Computed values

Ru (P6_3/mmc), ordered substitutional alloy with Ge occupying 1/16 of the Ru sites, charge-neutral Ru15Ge cell with P-6m2 symmetry, under [0001] uniaxial tensile stress, remaining stresses zero; DFT-PBEsol (remark: not checked against measurements; earlier instabilities weren't tested; the pure host has one before its peak); tensile σ_ideal (first true-stress peak): 35.8 GPa; engineering tensile strain at peak stress: 11.2 %; relative change in ideal tensile strength (ITS) compared with the undoped material: -24.9 %